Simulation summary

tetragonal Sr2CaAu4Ga3 in No. 115, neutral V_Sr, 30-atom cell / r2SCAN / density of states within about 0.4 eV of the Fermi energy 0.459 states/eV per atom